Computed values

revTPSS gives MoSSe [P$\bar{6}$m2, #187] a computed smallest direct gap of 0.911 eV.
hybrid DFT (HSE06) predicts that rhombohedral BaTiO$_{3}$ (ε_[0001] = +2%, uniaxial) has a computed smallest direct gap of 4.686 eV. Experiment gives unstrained BaTiO3 (P4mm) a smallest direct gap of 3.05 eV (298 K, optical absorption).
DFT (PBE) predicts that BAlN$_{2}$ [C2, #5] has a computed band gap of 2.65 eV.
PBE+D3(BJ) gives Al$_{4}$N$_{3}$P [P$\bar{6}$m2, #187] (remark: without LO-TO splitting) a top optical phonon of 865 cm-1.